DFT results

r2SCAN meta-GGA gives TiTaO4 in I4_1md, tetragonal a total magnetic moment per atom of 0.17 μ_B/atom.

GGA-PBE predicts that neutral interstitial N (N_i) in CsCl-type ruthenium aluminide (32-atom cell, Al-rich) has a ΔEf of 0.68 eV.